Q: What does LAK give for tetragonal BaLu<sub>3</sub> [P4/mmm]?
A: The density of states within about 0.2 eV of the Fermi level is 1.639 states/eV per atom and the mean Fermi velocity is 2.204 10⁵ m/s.

Q: What does r2SCAN meta-GGA give for monoclinic ordered In<sub>0.25</sub>Al<sub>0.75</sub>As<sub>0.5</sub>Sb<sub>0.25</sub>P<sub>0.25</sub> [Pm] (remark: without LO-TO splitting)?
A: The highest zone-center phonon frequency is 380 cm-1.

Q: What does r2SCAN meta-GGA give for zinc-blende CdSe [F-43m]?
A: The mean lattice thermal conductivity at 300 K is 9.081 W/(m K) and the mean lattice thermal conductivity at 300 K with a single isotope of each element is 9.411 W/(m K).
When CdSe (P63mc) is measured, the thermal conductivity is 0.063 W/(cm K) (300 K).

Q: What does r2SCAN meta-GGA give for tetragonal Mg<sub>2</sub>ScPd<sub>3</sub> [P4/mmm] ([110] axis strained uniaxially by -1.5%)?
A: The lowest optical phonon at the zone centre (negative if imaginary) is 84.35 cm⁻¹.